First-principles data

r2SCAN+rVV10 predicts that tetragonal Pb2Bi2O4Se (I4/mmm) (orbitals: Bi O Pb Se) has a relative Pb-p weight at the valence band edge of the isolated layer of 0.00 %, a proportion of selenium s states at the top of the valence band of a free-standing single layer of 0.00 %, a relative Se-p weight at the valence band edge of the isolated layer of 98 %, a proportion of bismuth s states at the bottom of the conduction band of a free-standing single layer of 4 %, a monolayer CBM Bi(p) fraction of 65 % and a proportion of oxygen s states at the bottom of the conduction band of a free-standing single layer of 10 %. r2SCAN+U gives trigonal Ni(IO3)2 (P3) a mass per unit volume of 5.29 g/cc and a formation energy with respect to competing phases of 21 meV/atom. As measured, Ni(IO3)2 (phase not stated) has a density of 5.07 g/cm³ (298 K).